Simulation summary

Within GGA-PBEsol, GeSi3O8 in Cmmm, #65 (-0.5% biaxial strain in the (001) plane) is found to have a distance from Ge to its farthest first-shell neighbor of 1.884 angstrom and an ε_⊥ (normal to the (001) plane) of 0.272 %. Cd3Mg5S8 in P3m1, #156 was studied in PET-MAD-S 1.6 (machine-learned potential) (remark: without LO-TO splitting), where its ω_max(Γ) equals 404 cm^-1. Within PET-MAD-S 1.6 (machine-learned potential), CdHgZn2S4 in Cm, #8 is found to have a lowest optical phonon frequency at Γ (imaginary shown as negative) of 27.82 cm^-1. Within r²SCAN, Sn in R-3m, #166 is found to have a DOS within ~0.2 eV of E_F of 0.481 states/eV per atom. HfZr3Si3Ge in Pm was studied in GGA-PBE, where its DOS within ~0.2 eV of E_F equals 0.259 states/eV per atom. Within r²SCAN, NbAs in I4_1md, #109 (on the lattice of NbP) is found to have a modulus of rigidity (Hill average) of 97.01 GPa, a Young's modulus (Voigt–Reuss–Hill average) of 258.3 GPa, an elastic constant C11 of 395.0 GPa, an elastic constant C12 of 225.7 GPa, an elastic constant C13 of 192.8 GPa and an elastic constant C33 of 312.2 GPa. W2GeSi3 in C2/m, #12 (+1% uniaxial strain along [100]) was studied in GGA-PBEsol, where its distance from W to its farthest first-shell neighbor equals 2.682 angstrom and its ⟨ε_⊥⟩ equals -0.165 %. CdTiAs2 in R3m, #160 was studied in LAK, where its calculated direct band gap equals 1.013 eV. Na2HCl in R-3m, #166 was studied in PBE0@PBE, where its calculated E_g equals 5.80 eV. Na2LuAgI6 in Fm-3m, #225 was studied in GGA-PBEsol, where its hole effective mass (harmonic mean over directions) equals 0.448 m_e. YAl2Si2 in P-3m1, #164 (-1.2% uniaxial strain along [1-100]) was studied in PET-OMat-S (machine-learned potential), where its strain energy per atom equals 0.830 meV atom⁻¹ and its uniaxial stress (tension positive) equals -1.118 GPa. Within GGA-PBE, PbZnTe2 in P3m1, #156 is found to have a V/N of 37.5 Å³/atom. ZrSiC2 in P3m1 was studied in revPBE (remark: doubtful), where its effective mass of electrons equals 0.74 m_e. Within r²SCAN, B-Ta2O5 in C2/c, #15 (-1.2% biaxial strain in the (001) plane) (remark: doubtful) is found to have a hole effective mass (harmonic mean over directions) of 3.487 m_e. Pb2SnS2Se in Cm, #8 was studied in PET-OMat-S (machine-learned potential) (remark: doubtful), where its enthalpy of formation equals -0.51 eV atom⁻¹. 1T-HfSe2 in P-3m1 (-1.5% biaxial strain in the (0001) plane) was studied in PBE+D3(BJ), where its ε_⊥ (normal to the (0001) plane) equals 0.558 %.